Formula & Case & Theory & Remark & Lowest-formation-energy charge state with the Fermi level at the valence band edge of amorphous Al2O3 [e] & Stable charge state at the CBM of amorphous Al2O3 [e] \\
\hline
V_O defect in the interface region of a-Al2O3 on a-SiO2 & 3.1 Å into the amorphous SiO2 from interface 1, at a site bonded to 2 Si & TASK & one site in one model; shallow levels aren't counted; includes a wider rearrangement of the stack & 2 & 0.00 \\